First-principles data

KSbSe2 (R-3m) by DFT (PBEsol) -> shear modulus (Hill average) 21.48 GPa, Young's modulus (Hill average) 54.00 GPa, elastic constant C11 70.40 GPa, elastic constant C12 18.81 GPa, elastic constant C13 24.06 GPa
ordered Mg₀.₅Cd₀.₅SiSb₀.₅P₁.₅ (P1) by PET-OMat-S (machine-learned potential) -> shear modulus (Hill average) 31.10 GPa, Young's modulus (Hill average) 80.05 GPa, highest zone-centre vibration of the computed cell 452.6 cm⁻¹, energy of mixing from MgCdSi2P4 and MgCdSi2Sb4 in the I-4 structure 27.77 meV/atom, Poisson's ratio (Hill average) 0.287, longitudinal speed of sound in a polycrystal 5.373 km/s
CsH₆IrPb (P3m1) by DFT (PBEsol) -> shear modulus (Hill average) 10.70 GPa, Young's modulus (Hill average) 27.34 GPa, elastic constant C11 48.57 GPa, elastic constant C12 19.95 GPa, elastic constant C13 8.31 GPa
Al₂RhRu (P4/mmm) by PET-OMAD-S (machine-learned potential) -> shear modulus (Hill average) 111.7 GPa, Young's modulus (Hill average) 282.1 GPa, elastic constant C11 348.7 GPa, elastic constant C12 111.8 GPa, elastic constant C13 133.2 GPa, elastic constant C33 330.7 GPa
ordered InP₀.₂₅As₀.₅Sb₀.₂₅ (R3m) by PET-OMat-S (machine-learned potential) -> shear modulus (Hill average) 22.36 GPa, Young's modulus (Hill average) 57.60 GPa, elastic constant C11 78.02 GPa, elastic constant C12 29.34 GPa, elastic constant C13 26.73 GPa, elastic constant C33 86.39 GPa
CuPd₃ (Pm3̄m) by EAM (force field) -> shear modulus (Hill average) 50.62 GPa, Young's modulus (Hill average) 138.7 GPa, elastic constant C11 214.4 GPa, elastic constant C12 158.7 GPa, elastic constant C44 75.45 GPa, Poisson's ratio (Hill average) 0.370
K₃Lu₂Te₆Y (C2/m) by SevenNet-0 (machine-learned potential) -> shear modulus (Hill average) 12.67 GPa, Young's modulus (Hill average) 32.38 GPa, highest zone-centre vibration of the computed cell 140.0 cm⁻¹, energy of mixing from KLuTe2 and KYTe2 in the R-3m structure 0.033 meV/atom, Poisson's ratio (Hill average) 0.278, longitudinal speed of sound in a polycrystal 2.825 km/s
AuBa₂ (Cmce) by PET-MAD-S 1.6 (machine-learned potential) -> shear modulus (Hill average) 7.85 GPa, Young's modulus (Hill average) 20.08 GPa, Poisson's ratio (Hill average) 0.278, longitudinal speed of sound in a polycrystal 2.162 km/s, transverse speed of sound in a polycrystal 1.198 km/s, elastic Debye temperature 109.6 K
ordered GeS₀.₂Te₀.₈ (C2/m) by DFT (PBEsol) -> shear modulus (Hill average) 44.80 GPa, Young's modulus (Hill average) 107.1 GPa, Poisson's ratio (Hill average) 0.195, longitudinal speed of sound in a polycrystal 4.370 km/s, transverse speed of sound in a polycrystal 2.690 km/s, elastic Debye temperature 305.1 K
Cu₂O₂ScSe₂Y (P4mm) by SevenNet-0+D3(BJ) (machine-learned potential) -> shear modulus (Hill average) 28.75 GPa, Young's modulus (Hill average) 79.06 GPa, elastic constant C11 178.5 GPa, elastic constant C12 82.10 GPa, elastic constant C13 77.59 GPa, elastic constant C33 131.1 GPa
AlMo₄Nb (P3̄m1) by PET-OMat-S (machine-learned potential) -> shear modulus (Hill average) 63.68 GPa, Young's modulus (Hill average) 172.7 GPa, elastic constant C11 298.6 GPa, elastic constant C12 165.2 GPa, elastic constant C13 142.6 GPa, elastic constant C33 305.4 GPa
F₆K₂Zr (P3̄1m) by SevenNet-l3i5 (machine-learned potential) -> shear modulus (Hill average) 12.41 GPa, Young's modulus (Hill average) 32.69 GPa, elastic constant C11 44.30 GPa, elastic constant C12 21.37 GPa, elastic constant C13 23.84 GPa, elastic constant C33 40.50 GPa
CoMn₃Si₄Tb₂ (C222) by PET-OMat-S (machine-learned potential) -> shear modulus (Hill average) 71.29 GPa, Young's modulus (Hill average) 180.2 GPa, highest zone-centre vibration of the computed cell 396.2 cm⁻¹, energy of mixing from TbMn2Si2 and TbCo2Si2 in the I4/mmm structure 19.32 meV/atom, Poisson's ratio (Hill average) 0.264, longitudinal speed of sound in a polycrystal 5.635 km/s
GaNbO₄ (F4̄3m) by DFT (PBEsol) -> shear modulus (Hill average) 17.14 GPa, Young's modulus (Hill average) 48.40 GPa, elastic constant C11 105.4 GPa, elastic constant C12 84.15 GPa, elastic constant C44 23.60 GPa
AlO₆Sr₂V (Fm3̄m) by PET-MAD-S 1.6 (machine-learned potential) -> shear modulus (Hill average) 126.8 GPa, Young's modulus (Hill average) 309.5 GPa, elastic constant C11 317.1 GPa, elastic constant C12 117.9 GPa, elastic constant C44 149.1 GPa, Poisson's ratio (Hill average) 0.220
C₂NTaTi₂ (P3m1) by MACE-MPA-0 (machine-learned potential) -> shear modulus (Hill average) 183.3 GPa, Young's modulus (Hill average) 453.1 GPa, elastic constant C11 541.8 GPa, elastic constant C12 162.5 GPa, elastic constant C13 172.2 GPa, elastic constant C33 476.7 GPa